Computed values

r2SCAN meta-GGA gives La2Pd4Ge3Si (space group P-4m2, tetragonal) an electronic density of states near the Fermi level (within about 0.4 eV) of 0.492 states/eV per atom.
r2SCAN meta-GGA predicts that V2Ti2O7 (space group P-1) (remark: doubtful) has a conduction-band effective mass of 2.69 m0.
DFT (PBEsol) predicts that the (100) surface of Pd2Zn5 (space group P4/mbm) (13.1 Å film) has an E_surf of 1.37 J/m2.
DFT (PBEsol) predicts that In substituting for Mo in MgMoF6 (space group R-3) (1 in 4) (remark: doubtful: the average over energy may be far from the value at the Fermi level itself, and can even change the other way) has an electronic density of states near the Fermi level (within about 0.4 eV) of 0.373 states/eV per atom.